First-principles data

We ran hybrid DFT (HSE06) on Mg2SeS3 in Pm and found that its E<sub>form</sub> is -0.91 eV per atom.